DFT results

compound  case  functional  remark  result
α-aluminum(III) oxide  Tc-for-Al substitution (TcAl), q = +2, S = 1, approximate C1 symmetry  r2SCAN on HSE06 geometries  -  total spin-up minus spin-down population of the Al atoms 0.04 electrons; total spin-up minus spin-down population of the O atoms 0.43 electrons; total spin-up minus spin-down population of the Tc atoms 1.52 electrons
2H-aluminium nitride  Ge–Hf complex (GeAl–HfAl), +1 charge state, S = 1/2, symmetry close to C1  DD-PBE0 on HSE06 geometries  this charge is never the stable one  total spin-up minus spin-down population of the Al atoms 0.14 electrons; total spin-up minus spin-down population of the Ge atoms 0.23 electrons; total spin-up minus spin-down population of the Hf atoms 0.19 electrons; total spin-up minus spin-down population of the N atoms 0.44 electrons